| Formula | Space group | Case | Functional | Remark | Result |
|---|---|---|---|---|---|
| Al10B12Ba8O41 | P-1 | point defect V_{O}, Wyckoff position 2i (0.32, 0.29, 0.09) | r²SCAN with HSE06 band edges | - | number of singly occupied orbitals in the +2 charge state 0.00; number of singly occupied orbitals in the 0 charge state 0.00; number of singly occupied orbitals in the -1 charge state 1 |
| NaP | P212121 | Si on P's site, site 4a at 0.15 0.18 0.12 | r²SCAN with HSE06 band edges | - | number of singly occupied orbitals in the +1 charge state 0.00; number of singly occupied orbitals in the 0 charge state 1; number of singly occupied orbitals in the -1 charge state 0.00 |
| walstromite (BaCa2O9Si3) | - | point defect V_{Ca}, Wyckoff position 2i (0.27, 0.22, 0.49) | r²SCAN with HSE06 band edges | further charges may be stable | number of singly occupied orbitals in the 0 charge state 0.00; number of singly occupied orbitals in the -1 charge state 1; number of singly occupied orbitals in the -2 charge state 0.00 |
| Al2Ba3F12 | Pnnm | point defect Ti_{Al} | r²SCAN with HSE06 band edges | - | number of singly occupied orbitals in the +1 charge state 0.00; number of singly occupied orbitals in the 0 charge state 1; number of singly occupied orbitals in the -1 charge state 2; number of singly occupied orbitals in the -3 charge state 2 |
| CuP10 | P-1 | S on P's site, site 2i at 0.25 0.91 0.55 | r²SCAN+rVV10 with HSE06 band edges | - | number of singly occupied orbitals in the +1 charge state 0.00; number of singly occupied orbitals in the 0 charge state 1; number of singly occupied orbitals in the -1 charge state 0.00 |
| AsCuGa2Te2 | I-4m2 | point defect V_{Ga} | r²SCAN+rVV10 with HSE06 band edges | further charges may be stable | number of singly occupied orbitals in the -2 charge state 1; number of singly occupied orbitals in the -3 charge state 0.00 |
| B-diniobium pentoxide | C2/c | point defect C_{O}, Wyck. 8f, x/a = 0.11, y/b = 0.45, z/c = 0.97 | r²SCAN with HSE06 band edges | further charges may be stable | number of singly occupied orbitals in the +4 charge state 0.00; number of singly occupied orbitals in the +1 charge state 1; number of singly occupied orbitals in the -2 charge state 0.00 |
| ceria (CeO2) | Fm-3m | interstitial W | r²SCAN with HSE06 band edges | further charges may be stable | number of singly occupied orbitals in the +6 charge state 0.00; number of singly occupied orbitals in the +4 charge state 2; number of singly occupied orbitals in the +3 charge state 1; number of singly occupied orbitals in the +2 charge state 0.00 |
| GaAl3N4 | Pm | Ga vacancy | r²SCAN with HSE06 band edges | further charges may be stable | number of singly occupied orbitals in the +3 charge state 0.00; number of singly occupied orbitals in the +1 charge state 4; number of singly occupied orbitals in the 0 charge state 3; number of singly occupied orbitals in the -1 charge state 2; number of singly occupied orbitals in the -2 charge state 1; number of singly occupied orbitals in the -3 charge state 0.00 |
| AgF5Na4 | Immm | point defect Cd_{Ag} | r²SCAN with HSE06 band edges | further charges may be stable | number of singly occupied orbitals in the +1 charge state 0.00; number of singly occupied orbitals in the 0 charge state 1 |
| scandium oxysulphide (Sc2O2S) | P63/mmc | point defect S_{i} | r²SCAN with HSE06 band edges | - | number of singly occupied orbitals in the +2 charge state 0.00; number of singly occupied orbitals in the +1 charge state 1; number of singly occupied orbitals in the 0 charge state 0.00; number of singly occupied orbitals in the -2 charge state 0.00 |
| LiNbO3-type zinc metagermanate | - | point defect Zn_{i} | r²SCAN with HSE06 band edges | further charges may be stable | number of singly occupied orbitals in the +2 charge state 0.00; number of singly occupied orbitals in the +1 charge state 1 |
| Al2Ca2Hf2O9 | Pbcn | point defect F_{O}, Wyckoff position 8d at (0.01, 0.23, 0.93) | r²SCAN with HSE06 band edges | further charges may be stable | number of singly occupied orbitals in the +1 charge state 0.00; number of singly occupied orbitals in the 0 charge state 1; number of singly occupied orbitals in the -1 charge state 0.00 |
| DyRbS2 | R-3m | point defect N_{S} | r²SCAN+rVV10 with HSE06 band edges | - | number of singly occupied orbitals in the +2 charge state 1; number of singly occupied orbitals in the +1 charge state 0.00; number of singly occupied orbitals in the 0 charge state 1; number of singly occupied orbitals in the -1 charge state 0.00 |
| orthorhombic perovskite yttrium orthocobaltite | - | point defect Mg_{Y} | r²SCAN with HSE06 band edges | further charges may be stable | number of singly occupied orbitals in the 0 charge state 1; number of singly occupied orbitals in the -1 charge state 0.00 |
| Dy2OS2 | Pnma | point defect V_{S}, Wyckoff position 4c at (0.4, 0.25, 0.01) | r²SCAN with HSE06 band edges | further charges may be stable | number of singly occupied orbitals in the +2 charge state 0.00; number of singly occupied orbitals in the +1 charge state 1; number of singly occupied orbitals in the 0 charge state 0.00 |
| Hg2P2Se6 | C2/c | point defect As_{Se}, Wyck. 8f, x/a = 0.13, y/b = 0.2, z/c = 0.61 | r²SCAN+rVV10 with HSE06 band edges | - | number of singly occupied orbitals in the +3 charge state 0.00; number of singly occupied orbitals in the +1 charge state 0.00; number of singly occupied orbitals in the 0 charge state 1; number of singly occupied orbitals in the -1 charge state 0.00 |
| double perovskite Ba2ScTaO6 | Fm-3m | Ba vacancy | r²SCAN with HSE06 band edges | further charges may be stable | number of singly occupied orbitals in the +2 charge state 0.00; number of singly occupied orbitals in the -1 charge state 1; number of singly occupied orbitals in the -2 charge state 0.00 |
| Ga3AlN4 | Pm | N on Ga's site, site 1b at 0.0 0.5 0.5 | r²SCAN with HSE06 band edges | further charges may be stable | number of singly occupied orbitals in the +2 charge state 0.00; number of singly occupied orbitals in the +1 charge state 1; number of singly occupied orbitals in the 0 charge state 0.00; number of singly occupied orbitals in the -1 charge state 1 |
| Ga5O12Sc3 | Ia-3d | point defect V_{Ga}, Wyckoff position 24d at (0.38, 0, 0.25) | r²SCAN with HSE06 band edges | - | number of singly occupied orbitals in the +3 charge state 2; number of singly occupied orbitals in the +2 charge state 1; number of singly occupied orbitals in the +1 charge state 0.00; number of singly occupied orbitals in the -3 charge state 0.00 |
| Cu2MgS3SeSi | Cm | point defect Mn_{Mg} | r²SCAN with HSE06 band edges | Its formation energy is below zero at every Fermi level, so either the crystal takes up this defect in bulk, or a competing phase that would limit it isn't listed | number of singly occupied orbitals in the 0 charge state 5 |
| O9P2Sr2Ti | Cc | point defect Cl_{O}, Wyckoff site 4a, x = 0.0, y = 0.21, z = 0.0 | r²SCAN with HSE06 band edges | further charges may be stable | number of singly occupied orbitals in the +1 charge state 0.00; number of singly occupied orbitals in the 0 charge state 1 |
| monoclinic Y2O3 | C2/m | Mg on Y's site, site 4i at 0.47 0 0.19 | r²SCAN with HSE06 band edges | - | number of singly occupied orbitals in the +1 charge state 0.00; number of singly occupied orbitals in the 0 charge state 1; number of singly occupied orbitals in the -1 charge state 0.00 |
| potassium hexabromoselenate(IV) (K2SeBr6) | P4/mnc | point defect H_{i} | r²SCAN+rVV10 with HSE06 band edges | - | number of singly occupied orbitals in the +1 charge state 0.00; number of singly occupied orbitals in the 0 charge state 1; number of singly occupied orbitals in the -1 charge state 0.00 |
| Ga2O7Si2 | P21/c | substitutional vanadium impurity at the gallium site | r²SCAN with HSE06 band edges | - | number of singly occupied orbitals in the +2 charge state 0.00; number of singly occupied orbitals in the +1 charge state 1; number of singly occupied orbitals in the 0 charge state 2; number of singly occupied orbitals in the -1 charge state 3 |
| ordered SrSe0.25S0.75 | C2/m | point defect V_{Se} | r²SCAN+rVV10 with HSE06 band edges | further charges may be stable | number of singly occupied orbitals in the +2 charge state 0.00; number of singly occupied orbitals in the +1 charge state 1; number of singly occupied orbitals in the 0 charge state 0.00 |
| 2H-tungsten(IV) sulfide | P63/mmc | point defect Cr_{W} | r²SCAN+rVV10 with HSE06 band edges | - | number of singly occupied orbitals in the 0 charge state 0.00; number of singly occupied orbitals in the -1 charge state 1 |
| zinc telluride (ZnTe) | P63mc | point defect O_{Te}, 2b site (1/3, 2/3, 0.84) | r²SCAN+rVV10 with HSE06 band edges | - | number of singly occupied orbitals in the 0 charge state 0.00; number of singly occupied orbitals in the -1 charge state 1; number of singly occupied orbitals in the -2 charge state 0.00 |
| diamond cubic Si | Fd-3m | Na on Si's site | r²SCAN with HSE06 band edges | - | number of singly occupied orbitals in the 0 charge state 1; number of singly occupied orbitals in the -2 charge state 1 |
| As4Mg2SiSn | I-4 | substitutional vanadium impurity at the tin site | r²SCAN+rVV10 with HSE06 band edges | - | number of singly occupied orbitals in the +1 charge state 0.00; number of singly occupied orbitals in the 0 charge state 1; number of singly occupied orbitals in the -1 charge state 2 |
| CsSmSiS4 | P212121 | Cs vacancy | r²SCAN+rVV10 with HSE06 band edges | further charges may be stable | number of singly occupied orbitals in the 0 charge state 1; number of singly occupied orbitals in the -1 charge state 0.00 |
| disodium tetrasulfide (NaS2) | I-42d | point defect P_{S}, reduced coordinates (0.12, 0.65, 0.65), position 16e | r²SCAN with HSE06 band edges | - | number of singly occupied orbitals in the +1 charge state 0.00; number of singly occupied orbitals in the 0 charge state 1; number of singly occupied orbitals in the -1 charge state 0.00 |